According to HISS, SnHgS2(100) surface (P-1, no. 2) (11.2 Å slab) has a computed band-gap energy of 0.00 eV.
According to HSE, MnRhCoSi(110) surface (F-43m, no. 216) (8.1 Å slab) (remark: doubtful: it includes the strain energy of another functional's geometry) has a surface energy of 1.93 J m-2.
According to r²SCAN, Na_Hf in HfTa3C2 (P-3m1, no. 164) (x_Na = 16.7%) has a length of lattice vector a of 6.300 Å, a c-axis lattice parameter of 5.028 Å, an average bond length at the dopant site (3 nearest neighbors) of 2.394 Å and a relative change in volume per atom of 0.236 %.
At the r²SCAN level, Cd_Al (site 1 of 3) in Sr2MgIn3Al4 (P-4m2, no. 115) (1-in-16 replacement) shows a DOS near EF (about ±0.4 eV) of 0.248 states/eV per atom.